Calculated properties

| compound | symmetry | case | theory | remark | result |
|---|---|---|---|---|---|
| hexagonal gallium(III) nitride | - | defect pair of substitutional sulfur on the nitrogen site and a nitrogen-site vacancy (S_N–V_N), most stable geometry for each charge state | DD-r2SCAN | the pair may not be bound; not checked against measurements | transition level above valence band (+2/+1) 2.58 eV; pressure coefficient of the transition level's height above the valence band (+2/+1) -9 meV/GPa; pressure coefficient of the transition level's depth below the conduction band (+2/+1) 47 meV/GPa |
| alpha-Al2O3 | R-3c | Re on Al's site, net spin 1 μB at charge -3 and 0 μB at charge -4 | r2SCAN | one charge is never the lowest (negative U); an unsure charge correction; this method missed its lab check | transition level above valence band (-3/-4) 6.12 eV; transition level below conduction band (-3/-4) 1.03 eV |
| alpha-tellurium dioxide | - | substitutional bismuth on the tellurium site (Bi_Te) | r2SCAN with HSE06 band edges | a charge may not be stable; spin-orbit coupling matters here, and is left out; the host's gap may be too narrow; the carriers probably lie mostly on the host's atoms; this method missed its lab check | transition level above valence band (+1/-1) 1.04 eV; transition level below conduction band (+1/-1) 3.12 eV |
| β-Ga2O3 | C2/m | N on O's site next to a vacancy of O, on the O site with 4 Ga neighbours at a mean 2.01 Å and the O site with 3 Ga neighbours at a mean 1.87 Å, net spin 1 μB at charge 0 and 0 μB at charge -1, in a metastable form at charge 0 | DD-r2SCAN | one charge is never the lowest (negative U) | transition level above valence band (0/-1) 3.09 eV; transition level below conduction band (0/-1) 2.45 eV |
| magnesium aluminum oxide spinel | - | substitutional rhodium on the magnesium site (Rh_Mg) | DD-RSH-CAM | less sure for a partly filled d or f shell; the host's gap may be too wide | transition level above valence band (0/-1) 6.87 eV; transition level below conduction band (0/-1) 2.37 eV; transition level above valence band (-1/-3) 8.56 eV; transition level below conduction band (-1/-3) 0.68 eV |
| neighbouring Nb_Mo + P_S defect pair in a free-standing 2H-MoS₂ monolayer | - | - | r2SCAN+rVV10 | depends on the cell's size; the carrier is lower when delocalised; such values missed their lab check | transition level above valence band (+1/0) -0.34 eV; transition level below conduction band (+1/0) 2.11 eV; transition level relative to the vacuum level (+1/0) -6.50 eV |
| wurtzite aluminum nitride | - | defect pair of substitutional sulfur on the nitrogen site and substitutional scandium on the aluminum site (S_N–Sc_Al), most stable geometry for each charge state | HSE06 | not checked against measurements | transition level above valence band (+1/0) 4.87 eV; pressure coefficient of the transition level's height above the valence band (+1/0) 7 meV/GPa; pressure coefficient of the transition level's depth below the conduction band (+1/0) 36 meV/GPa |
| rutile stannic oxide | - | tin-site vacancy (V_Sn), total magnetic moment 1 μB for q = -1 and 2 μB for q = -2, metastable configuration at q = -1 | r2SCAN | may be a broken-symmetry spin state; one charge is never the lowest (negative U); this method missed its lab check | transition level above valence band (-1/-2) 0.86 eV; transition level below conduction band (-1/-2) 0.91 eV |
| ordered Mg₀.₁₂₅Zn₀.₈₇₅Se | F4̄3m | substitutional antimony on the zinc site (Sb_Zn), ordered alloy, Wyckoff position 4b, coordinated by 4 Se at an average distance of 2.47 Å | HSE06 | a charge may not be stable; the host's gap may be too narrow | transition level above valence band (0/-1) 2.44 eV; transition level below conduction band (0/-1) 0.06 eV |
| β-silicon nitride | - | defect pair of substitutional magnesium on the silicon site and a silicon antisite on the nitrogen site (Mg_Si–Si_N), at the N site with 3 Si neighbors (average distance 1.74 Å), spin moment 1 μB in the -2 charge state and 0 μB in the -3 charge state | HISS | the pair isn't bound at some charges; this method missed its lab check | transition level above valence band (-2/-3) 4.91 eV; transition level below conduction band (-2/-3) 1.71 eV |
| alpha-quartz silicon dioxide | P3₂21 | defect pair of substitutional carbon on the oxygen site and a lithium interstitial (C_O–Liᵢ), total magnetic moment 1 μB for q = +2 and 2 μB for q = +1, metastable configuration at q = +1 | DD-r2SCAN | one charge is never the lowest (negative U); the pair isn't bound at some charges | transition level above valence band (+2/+1) 5.32 eV; transition level below conduction band (+2/+1) 5.26 eV |
| monoclinic zirconium dioxide | - | substitutional platinum on the zirconium site (Pt_Zr), spin-polarized, total moment 0 μB at charge state -2 and 1 μB at charge state -3 | HSE06 | one charge is never the lowest (negative U) | transition level above valence band (-2/-3) 5.04 eV; transition level below conduction band (-2/-3) 0.25 eV |
| ordered AlSb₀.₅As₀.₅ | P4̄m2 | substitutional vanadium on the aluminum site, atomically ordered alloy | DD-RSH-CAM | spin-orbit coupling matters here, and is left out; less sure for a partly filled d or f shell; this method missed its lab check | transition level above valence band (0/-1) 0.79 eV; transition level below conduction band (0/-1) 0.63 eV |
| 1T-HfS2 | P-3m1 | interstitial Mn | HSE06 | a lower state may be missing; a less sure level; may be too deep; less sure for a partly filled d or f shell; this method missed its lab check | transition level above valence band (+2/+1) 1.69 eV; transition level below conduction band (+2/+1) 0.18 eV |
| rhombohedral bismuth(III) telluride | R3̄m | nitrogen interstitial (Nᵢ) | G0W0 from r2SCAN + r2SCAN+rVV10 relaxation energies | a lower state may be missing; spin-orbit coupling matters here, and is left out; not converged with the cell's size; not checked against measurements | transition level above valence band (0/-1) 0.01 eV |
| zincblende gallium(III) arsenide | - | nitrogen interstitial (Nᵢ), total magnetic moment 0 μB for q = +1 and 1 μB for q = 0, metastable configuration at q = +1 | r2SCAN | one charge would lose its carrier to a band; this method missed its lab check | transition level above valence band (+1/0) -0.10 eV; transition level below conduction band (+1/0) 1.06 eV |